{"compound": "orthorhombic SrCaGaSi", "space_group": "Amm2", "system": "neutral point defect Vac_Sr, 28-atom cell, from the pure elements", "method": "r²SCAN", "E_form [eV]": 2.87}
{"compound": "Ba3SrMg8", "space_group": "R3m", "system": "neutral Mg interstitial, 48-atom cell, from the pure elements", "method": "r²SCAN", "remark": "doubtful: it includes the strain energy of another functional's geometry", "E_form [eV]": 1.66}
{"compound": "hexagonal Zr2ZnN", "space_group": "P63/mmc", "system": "neutral point defect Vac_N, 32-atom cell, from the pure elements", "method": "PET-MAD-S 1.6 (machine-learned potential)", "E_form [eV]": 4.42}
{"compound": "Rb2PbTe2", "space_group": "Ibam", "system": "neutral Pb vacancy, 30-atom cell, from the pure elements", "method": "r²SCAN", "E_form [eV]": 1.13}